Computed values

* GaIn<sub>3</sub>N<sub>3</sub>As (P3m1): DFT-HSE06 lowest optical phonon at the zone centre (negative if imaginary) 34.69 cm⁻¹
* Pd<sub>4</sub>Zn<sub>2</sub>InSn (P4/mmm): PET-OMAD-S (machine-learned potential) lowest optical phonon at the zone centre (negative if imaginary) 55.47 cm⁻¹